Computed values

Q: What does CAM-B3LYP+SOC give for CsAgPo (P4/nmm, no. 129)?
A: The theoretical band gap is 2.37 eV.

Q: What does SCAN+rVV10 give for Rb2AgNbO4 (I-4, no. 82)?
A: The theoretical band gap is 2.46 eV.

Q: What does HSE12s+SOC give for Hf2Pt3Al (R-3m, no. 166)?
A: The theoretical band gap is 0.00 eV.

Task: estimate the PBEsol+D3(BJ) result for CaCu2Ga3 (P6/mmm, no. 191).
Answer: theoretical band gap 0.00 eV

Q: What does r2SCANh give for SnSi5 (I-4m2, no. 119)?
A: The theoretical band gap is 0.96 eV.

Q: What does DFT-HSE06 give for In3Al2AsSb4 (R3m, no. 160) (+1% biaxial strain parallel to (10-10))?
A: The theoretical band gap is 0.20 eV.

Task: estimate the DD-RSH-CAM+SOC result for OsC4O4 (Ibam, no. 72).
Answer: theoretical band gap 4.50 eV

Task: estimate the HSE12 result for gamma′-Fe3PdN.
Answer: theoretical band gap 0.00 eV

Task: estimate the rev-vdW-DF2 result for TeS2 (R-3m, no. 166) (ε_[11-20] = +1.2%, uniaxial).
Answer: theoretical band gap 0.19 eV

Q: What does DFT-HSE06 give for InAlNSb (P3m1, no. 156)?
A: The theoretical band gap is 0.00 eV.

Task: estimate the HSE06+D3(BJ) result for VWO5 (P4/n).
Answer: theoretical band gap 3.03 eV

Task: estimate the DFT-r2SCAN result for Ga4P3Sb (Amm2, no. 38) (same cell size and shape as In4P3Sb).
Answer: theoretical band gap 0.00 eV

Q: What does optB88-vdW give for Mn6Al2GaSi3 (Immm)?
A: The theoretical band gap is 0.00 eV.

Q: What does HSE12s give for RaAuTeF (P4/nmm)?
A: The theoretical band gap is 1.36 eV.

Q: What does LDA (VWN) give for W5Mo (P4/mmm, no. 123) (same cell size and shape as Nb5Mo)?
A: The theoretical band gap is 0.00 eV.

Task: estimate the vdW-DF-cx result for RhPdCuAl (F-43m, no. 216).
Answer: theoretical band gap 0.00 eV